Calculated properties

| Crystal | Symmetry | System | Functional | Remark | Result |
|---|---|---|---|---|---|
| sinoite (disilicon dinitride oxide) | - | ε_biax = +3% in the (001) plane, all other strains zero | DFT-PBEsol | - | direction-averaged in-plane stress σip (positive for tension) 11.29 GPa |
| MnRu2Al | I4/mmm | -3% biaxial strain in the (001) plane | DFT (LDA) | - | calculated band-gap energy 0.00 eV |
| W2RhCo5 | Amm2 | +3% biaxial strain in the (100) plane, other dimensions held | DFT-PBEsol | - | mean nearest-neighbour (NN) spacing 2.531 Å; shortest W–neighbor distance in the first coordination shell 2.522 Å; longest W–X distance (X = first-shell neighbor) 2.746 Å |
| Hf3ZrS8 | C2/m | +3% strain applied along the [001] axis | PBE+D3(BJ) | - | hole effective mass mh* harmonically averaged over directions 0.664 m₀; ΔE vs. the undeformed cell 7.815 meV atom⁻¹; uniaxial stress (tension positive) 3.912 GPa |
| WSeTe | P3m1 | at a pressure of 2 GPa | DFT-r2SCAN | - | D(EF) 0.261 states/eV per atom; average vF 3.948 10⁵ m/s |
| Cd5ZnS3Se3 | P3m1 | under biaxial strain of +0.5% in the (0001) plane | DFT-PBE | - | calculated minimum direct energy gap 0.694 eV |
| Mg2TiSiO6 | Cm | - | DFT-PBEsol | doubtful | hole effective mass mh* harmonically averaged over directions 3.833 m₀ |
| Pt2Ti2GeSi3 | Pm | - | PET-OMat-S (machine-learned potential) | without LO-TO splitting | highest optical phonon frequency at Γ 386 cm^-1 |
| BaPbHf2O6 | Pmm2 | - | MACE-MPA-0 (machine-learned potential) | - | minimum optical phonon frequency ω_min at the Γ point (imaginary modes negative) 28.83 cm^-1 |
| LaIrSi3 | I4mm | -2.25% biaxial strain in the (110) plane, other dimensions held | DFT-r2SCAN | - | mean nearest-neighbour (NN) spacing 2.505 Å; shortest Si–neighbor distance in the first coordination shell 2.349 Å; longest Si–X distance (X = first-shell neighbor) 2.549 Å |
| CdRhGe3 | I4mm | - | PBE+SOC | - | DOS near EF (about ±0.2 eV) 0.358 states/eV per atom |
| CuAl4 | Ccce | at 10 GPa | WC | - | DOS near EF (about ±0.2 eV) 0.305 states/eV per atom |
| PbCd5S3Se3 | Cm | +0.75% shear strain between [100] and [010] | HSE06@PBE | - | calculated minimum direct energy gap 2.084 eV |
| IrCu2Al6 | P2/m | at 16 GPa | DFT-r2SCAN | - | longest Al–X distance (X = first-shell neighbor) 2.870 Å; volume change -10.33 % |
| GeCr2SiTe6 | R3 | - | DFT-HSE06 | - | highest spin magnetic moment among all atomic sites 3.489 μ_B |
| HfZr3C4 | Pm-3m | - | DFT (LDA) | - | calculated band-gap energy 0.00 eV |
| SnGeBi4Te8 | - | two-dimensional crystal | DFT (LDA) | - | IP 5.26 eV |
| MgHgZn2Te4 | P-4m2 | -2.25% uniaxial strain along [100] | DFT-PBE | - | minimum optical phonon frequency ω_min at the Γ point (imaginary modes negative) 25.71 cm^-1 |
| MgZnSi2O6 | Cm | - | DFT-r2SCAN | - | calculated band-gap energy 4.18 eV |
| InGaAl2P4 | P3m1 | ε_biax = +3% in the (0001) plane, all other strains zero | DFT-PBEsol | - | mean nearest-neighbour (NN) spacing 2.417 Å; shortest Al–neighbor distance in the first coordination shell 2.386 Å; longest Al–X distance (X = first-shell neighbor) 2.446 Å |
| Ni3IrGe2Si2 | I4mm | -1% strain applied along the [110] axis | DFT-PBE | - | a-axis lattice constant 4.630 Å; lattice constant c 9.814 Å; ρ 8.997 g/cc; mean nearest-neighbour (NN) spacing 2.431 Å; shortest Si–neighbor distance in the first coordination shell 2.444 Å; longest Si–X distance (X = first-shell neighbor) 2.466 Å |
| LiTaTeO6 | Imma | - | MACE-MPA-0 (machine-learned potential) | without LO-TO splitting | highest optical phonon frequency at Γ 861 cm^-1 |
| Sn2Si3Ge5 | R3m | - | SevenNet-l3i5 (machine-learned potential) | - | bulk elastic modulus 68 GPa |
| MnFe2Co2Ni7 | P-4m2 | - | MEAM (force field) | without LO-TO splitting | highest optical phonon frequency at Γ 300 cm^-1 |